## NiSnGe in F-43m
LDA results
ΔE_mix vs. Fm-3m NiSn2 and Fm-3m NiGe2: 40.27 meV atom⁻¹